With HISS, we obtain for rhombohedral V3Mo2 (R-3m) a calculated Eg of 0.00 eV.

Calculations on a (010) slab of monoclinic HfTi2CrC4 (C2/m) (slab thickness = 7.7 Å) with r2SCAN meta-GGA yield a mean density of states in a window of roughly ±0.2 eV centred on EF of 0.312 states/eV per atom, a spin polarization ratio near the Fermi energy of 19.53 % and a largest atomic spin magnetic moment of 2.025 Bohr magnetons.